Simulation summary

Q: What does HSE06 give for a (010) slab of Fe2P2O7 (ferrous pyrophosphate) (space group P2_1/c) (t_film = 14.7 Å)?
A: The ionization potential (IP) is 5.9 eV.

Q: What does PBEsol+D3(BJ) give for a S_Br center in a sheet of LaBrI2 (1 in every 8 substituted)?
A: The ionization potential (IP) is 6.2 eV.

Q: What does HSE12s give for an isolated sheet of MgSb2F8?
A: The ionization potential (IP) is 7.8 eV.

Q: What does r2SCAN give for a (11-20) slab of ordered PbSe0.5Te0.5 (space group R3m) (t_film = 6.5 Å)?
A: The ionization potential (IP) is 4.8 eV.

Q: What does HISS give for a (100) slab of strontium copper nickel fluoride SrCuNiF6 (space group C2) (t_film = 10.8 Å)?
A: The ionization potential (IP) is 9.4 eV.

Q: What does MS2 give for an isolated sheet of PtS2 (platinum disulfide) (space group P6_3mc) (thickness of 4 layers) (remark: doubtful)?
A: The ionization potential (IP) is 6.1 eV.

Q: What does r2SCAN give for a (010) slab of indium aluminum antimonide InAl2Sb3 (space group Imm2) (t_film = 6.7 Å)?
A: The ionization potential (IP) is 5.0 eV.

Q: What does HISS give for a (0001) slab of platinum telluride Pt3Te8 (space group R-3) (t_film = 3.6 Å)?
A: The ionization potential (IP) is 4.1 eV.